Simulation summary

Formula; Space group; Case; Functional; Remark; Result
monoclinic (P21/c) ZrO2 with Lu on 6.25% of the cation sites and compensating vacancies on 1.56% of the O sites; -; clamped to the polar phase's (001) plane at -2% biaxial strain, in its own lowest orientation, one quasi-random Zr30Lu2O63 cell; r2SCAN meta-GGA; not checked against measurements; "shortest edge length of the pseudo-cubic unit cell 4.981 Å; intermediate edge length of the pseudocubic cell 5.183 Å; longest pseudocubic lattice parameter 5.409 Å"
*CH2NH2 → *CH2NH + *H over Mo(110); -; -; RPBE//rev-vdW-DF2; not checked against measurements; ΔE of reaction with adsorbates at infinite separation -0.73 eV
nitrided SiO2 on Si0.75Ge0.25(110) strained to Si; -; model's 12 Ge atoms bonded to four Si in the Si0.75Ge0.25 in a stack; PBEsol on HSE06 geometries; "atoms' shifts narrowly missed their lab check; one small model of the interface"; "average Ge 2p binding-energy shift in the initial-state approximation, referenced to the mean of the germanium atoms inside the Si0.75Ge0.25 -0.01 eV; minimum Ge 2p binding-energy shift in the initial-state approximation, referenced to the mean line inside the Si0.75Ge0.25 -0.12 eV; max. initial-state Ge 2p CLS (vs. Si0.75Ge0.25-interior average) 0.13 eV"
gaseous MoF3; -; name: molybdenum trifluoride; ωB97M-V//ωB97X-D3(BJ); not checked against measurements; "vertical IE 9.95 eV; first adiabatic ionization energy 9.54 eV; vertical electron affinity (VEA) 1.03 eV"
the reaction Rh(Me-amd)(CO)2* + O* → Rh(CO)2* + CH3NC(CH3)(O)NCH3* on Rh(111); -; Me-amd: N,N'-dimethylacetamidinate; optB88-vdW//rev-vdW-DF2; "the same calculation in rev-vdW-DF2 missed its lab check; only an estimate, as no saddle converged"; E_a relative to separately adsorbed reactants 1.79 eV
monoclinic hafnium oxide; P21/c; nickel-for-hafnium substitution (Ni_Hf), charge +2, spin 1, about C1 symmetry, nucleus: O with 1 Ni at 2.01 Å and 3 Hf at 2.19 to 2.58 Å, 2.96 Å from the atom with the most spin; HSE06 hybrid DFT; a lower, rearranged state exists; "principal component of A(¹⁷O) with the smallest absolute value -0.35 MHz; intermediate-magnitude principal value of the ¹⁷O hyperfine tensor -2.81 MHz; largest-magnitude principal value of the ¹⁷O hyperfine tensor -20.5 MHz; core-polarisation term of the isotropic ¹⁷O HFCC 6.24 MHz"
rhodium cluster (n = 6) on a graphene support; -; lowest-energy geometry found, no chemical reaction with the support; r2SCAN+rVV10; this method missed its lab check; "E_b/n relative to isolated adatoms (positive = attractive) 1.86 eV; dissociation energy for loss of one atom as an isolated adatom 2.79 eV; ΔE per atom relative to bulk metal 2.53 eV; average energy per atom needed to remove all atoms of the cluster from the surface to vacuum as free atoms 3.26 eV; energy required to break up into separate 4- and 2-atom clusters on the surface 3.68 eV; energy required to break up into separate 3- and 3-atom clusters on the surface 4.45 eV"
fluorine interstitial in a-InGaZnO4; -; site where it relaxes to a fluoride ion in the -1 charge state, d(F–Ga) = 1.88 Å, d(F–In) = 2.49, 2.56 Å, E_F = E_C, μ_F = ½E(F2); HSE06 hybrid DFT; "a learned potential made the glass; not checked against measurements; one site in one model"; defect formation energy, q = -1 -2.82 eV
C diffusion in bulk hcp Ru; -; -; RPBE; the same calculation in r2SCAN missed its lab check; "ΔE_sub of C relative to the most stable C state there 1.84 eV; relative energy of interstitial C, referenced to the most stable C state there 0.00 eV"
gas-phase dissociation Ti(C5Me5)(OMe) → Ti(OMe) + C5Me5; -; -; PBE0-D3(BJ)//ωB97X-D3(BJ); "not checked against measurements; a ground state's spin is unsure"; BDE(0 K) 4.25 eV
sinoite (disilicon dinitride oxide); -; interstitial gold (Au_i); HSE06 hybrid DFT; this charge state isn't settled; nearest-neighbour distance d_NN of Au (neighbour: Si), charge -3 2.55 Å
loss of one CH3CH(CH2)CH3 ligand from Ti(CH3CH(CH2)CH3)F3* to form TiF3* and CH3CH(CH2)CH3* on aluminum-terminated Al3Ti(110); -; -; rev-vdW-DF2; "the saddle has no imaginary mode on a rigid slab; the program warned about an electronic state"; "Ti-C bond length in the transition state (breaking bond) 3.84 Å; net Bader charge of the adsorbate at the transition state -2.20 e; ΔZPE‡ (forward) -0.06 eV"
the gas-phase dissociation TiCl4(AsH3)⁻ → TiCl4⁻ + AsH3; -; -; ωB97M-V//ωB97X-D3(BJ); "not checked against measurements; far from the other functionals"; energy change on dissociation at 0 K 0.03 eV
gaseous VCl3(NMe2)⁻; -; triplet, anion of: trichloro(dimethylamido)vanadium; B2GP-PLYP-D3(BJ)//ωB97X-D3(BJ); the singlet is spin-contaminated, so the true gap is probably about twice this; electronic energy of the singlet state with respect to the triplet state 0.58 eV
clean W(110); -; "reaction Mo(NtBu)2(NMe2)2 → Mo(NtBu)2(NMe2)* + NMe2* (Mo(NtBu)2(NMe2)2 = bis(tert-butylimido)bis(dimethylamido)molybdenum) at a full inhibitor layer of butanal (bound by butanal → C4H7O* + ½ H2; 4.0 per nm²), less one molecule per cell,, lateral cell area: 1.48 nm²"; r2SCAN+rVV10; "not checked against measurements; the inhibitors move aside, over an unknown barrier"; "ΔE‡ relative to the separated reactants 0.77 eV; activation barrier relative to the adsorbed state 1.87 eV; inhibitor-induced shift in transition-state energy (inhibited minus uninhibited surface, each at its best site) 6.21 eV; final-state energy with products adsorbed, relative to reactants at infinite separation -0.65 eV"
W(110)/monoclinic HfO2(010)/W(110) with an excess of 5.6 O atoms nm⁻²; -; "added O atom (bonded to 5 W at 1.96 to 2.32 Å; 3.5 Å into the electrode from the electrode's outer plane) at interstitial O (3.5 Å into the electrode from the electrode's outer plane) in a stack"; LAK ΔSCF on r2SCAN geometries; "atoms' shifts narrowly missed their lab check; one small model of the interface; the shift's zero is unsure by a few tenths of an eV; includes this model's interface dipole"; O 1s binding energy minus its mean over atoms 3 to 5.5 Å from the metal in monoclinic HfO2(010) without the defect 1.00 eV
beta-nickel monoaluminide; -; copper-for-nickel substitution (Cu_Ni); RPBE; not checked against measurements; one third of the trace of the isotropic elastic dipole tensor, Tr(P)/3 (positive if the defect expands the lattice) 2.1 eV
reaction Sn(NCO)4(g) + e⁻ → Sn(NCO)3⁻(g) + NCO(g); -; -; ωB97M-V//ωB97X-D3(BJ); not checked against measurements; thermodynamic energy threshold E_thr at 0 K -0.82 eV
α-quartz SiO2; P3221; Y on Si's site, charge 0, spin 1/2, about C1 symmetry, nucleus: O with 2 Si at 1.60 to 1.61 Å, 2.6 Å from the atom with the most spin; HSE06 hybrid DFT; -; "¹⁷O A_iso -2.29 MHz; ¹⁷O anisotropic hfi parameter (A∥ − a)/2 -8.81 MHz; ¹⁷O quadrupole coupling constant -5.25 MHz; electric field gradient asymmetry parameter 0.45; Voronoi spin population of the atom 0.045 electrons; PAW-sphere s spin population of the atom 0.001 electrons"
a free-standing (101) film of 8 cation layers cut from polar orthorhombic (Pca21) ZrO2; -; polar axis c, with 1 × (O²⁻ added on the positive face and O²⁻ taken off on the negative face) per 37 Å² cell; r2SCAN+rVV10; not checked against measurements; "⟨M–O⟩ bond length of 2-coordinated O at the positive polar (P⁺) termination 2.01 Å; mean Bader charge of 2-coordinate oxygen at the positively polarised face -1.27 e; ⟨M–O⟩ bond length of 3-coordinated O at the positive polar (P⁺) termination 2.15 Å; mean Bader charge of 3-coordinate oxygen at the positively polarised face -1.33 e"
TiO2 in its rutile form; -; (110) film strained 50% of the way to the lattice of RuO2, space group Cmm2, the ideal rutile cell's axes a ≤ b; DFT (PBEsol); the same calculation in PBEsol on the r2SCAN+rVV10 structure missed its lab check; "optical dielectric constant ε_opt (E ∥ a) 7.42; ion-clamped dielectric constant along b 7.42; ε^∞_cc 8.32"
SiCl2 surface species on a TaSi2(10-12) slab with silicon termination; -; -; r2SCAN+rVV10//rev-vdW-DF2; the same calculation in rev-vdW-DF2 missed its lab check; "adsorbate binding energy (negative = attractive) -2.32 eV; ΔE_form with HCl, SiH4 and H2 gases as the energy reference -2.23 eV"
LuCuAs2; P4/nmm; r2SCAN structure; LAK + Boltzmann transport with a constant relaxation time; "the same calculation in r2SCAN missed its lab check on Hall coefficients for a constant mean free path; the mean Hall coefficient's sign depends on the scattering that is assumed; so anisotropic that a polycrystal's value can lie far from the mean"; "ordinary R_H at 295 K (H ∥ a, low-field limit, negative if electron-like) -10.5 ×10⁻¹⁰ m³/C; weak-field ordinary Hall constant at 295 K for a c-axis field (positive if hole-like) 0.405 ×10⁻¹⁰ m³/C; low-field ordinary Hall constant at 295 K, averaged over field directions (positive if hole-like) -6.88 ×10⁻¹⁰ m³/C"
reaction Ir(MeCp)(cod)* → Ir(MeCp)* + cod* on Ir(111); -; cod: 1,5-cyclooctadiene; rev-vdW-DF2; DFT didn't follow the whole path; "Ir-C bond length in the transition state (breaking bond) 2.31 Å; modulus of the imaginary harmonic frequency of the transition structure on a rigid slab 167 cm-1; net Bader charge of the adsorbate at the transition state 0.50 e; ΔZPE‡ (forward) -0.10 eV"